Computed values

unsupported 4-cation-layer (101) slab cleaved from ferroelectric o-ZrO$_2$ (Pca21), polar c axis, bare surfaces | one-shot HSE06 on r2SCAN+rVV10 orbitals and geometries (remark: not checked against measurements) | parent bulk phase energy with the monoclinic (P21/c) bulk set to zero: 62.4 meV per cation
unsupported 8-cation-layer (011) slab cleaved from ferroelectric o-HfO$_2$ (Pca21), polar axis [001], F-substituted surfaces, 3 O per 37 Å² on each face exchanged for 2 F apiece | PBEsol on r2SCAN+rVV10 geometries (remark: not checked against measurements) | parent bulk phase energy with the monoclinic (P21/c) bulk set to zero: 60.0 meV per cation | E$_{vac}$ at the face with positive polarisation charge referenced to E$_{vac}$ at the face with negative polarisation charge: -1.04 eV
unsupported 2-cation-layer (111) slab cleaved from ferroelectric o-Hf$_{0.5}$Zr$_{0.5}$O$_2$ (Pca21), spontaneous polarization along c, Hf and Zr on alternating atomic planes, 2:1 F-for-O exchange, 4 O replaced per 45 Å² of each surface | LDA on r2SCAN+rVV10 geometries (remark: not checked against measurements) | parent bulk phase energy with the monoclinic (P21/c) bulk set to zero: 43.3 meV per cation